- ferroelectric lithium tantalate (R3c), Hf-on-Li substitution (Hf_{Li}): DD-RSH-CAM PL FWHM (300 K, hole capture, initial charge +2) 0.68 eV
- (11-20) Ba3O3S4V2 surface (P6_3), Ba termination above S: r²SCAN surface energy per unit area 0.6 J/m^2
- (1 0 0) Cu3Sn surface (Pm-3m), CuSn termination above 2 Cu and, on the other side, 2 Cu termination above CuSn: r²SCAN averaged surface energy E_surf 1.16 J/m^2, average isotropic surface stress (positive = tensile) 1.1 N/m
- tetragonal YOF (P4/nmm), (100) surface, ending in YOF over YOF, from the bulk band edges: r²SCAN ionization potential 5.3 eV
- hafnia (HfO2), Zr hopping between interstitial positions, polar orthorhombic, 2+ charge state, unpaired electrons: 2: RPA+ on HSE06's orbitals (remark: The search reached its limit of time before it had tried every likely hop, so a lower path is likelier than usual; r2SCAN's barrier changed by +0.51 eV from the smaller supercell to the larger, so it may not be converged in the cell's size; If the spin changes on the way, to 0 unpaired electrons, the barrier in r2SCAN could be as low as 2.00 eV; If the spin changes on the way, to 0 unpaired electrons, the barrier in HSE06 could be as low as 2.05 eV; r2SCAN's value in the smaller cell, where this and the later corrections are taken, differs from the larger cell's by 0.40 eV; this method missed its lab check) ΔE_m for migration in the (0 1 0) plane 2.83 eV
- Ba2O6PtZr (Fm-3m), O interstitial (O_{i}), in the growth that favours it most: r²SCAN with HSE06 band edges (remark: further charges may be stable) formation energy (E_F = E_g/2) 3.03 eV
- BaAl4S7 (Pmn21), N on S's site, site 4b at 0.25 0.17 0.03: r²SCAN with HSE06 band edges (remark: further charges may be stable) ε(0/1-) − E_v 0.97 eV, E_c − ε(0/1-) 3.18 eV
- MgCu2SiTe4 (I-42m), Ho incorporated on the Cu sublattice, under the most favorable growth conditions for the defect: r²SCAN+rVV10 with HSE06 band edges (remark: further charges may be stable) formation energy (E_F = E_g/2) 2.98 eV
- (0 0 1) MgNiSc surface (Cmcm), a half-occupied layer of MgNiSc termination above MgNiSc: r²SCAN workfunction 3.5 eV
- NdBi2O4I (P4/mmm), Pr on Nd's site, in the growth that favours it most: r²SCAN with HSE06 band edges E_form at the VBM (q = +2) 0.66 eV, E_form at the VBM (q = 0) -0.03 eV
- hafnium titanate (HfTiO4) (P2/c), Cr-on-Hf substitution (Cr_{Hf}): r²SCAN with HSE06 band edges (remark: further charges may be stable) emission FWHM at 300 K for electron capture in charge state 0 0.69 eV
- GdAgGe (P-62m), (10-10) surface, ending in GdAgGe over Ag: r²SCAN workfunction 3.5 eV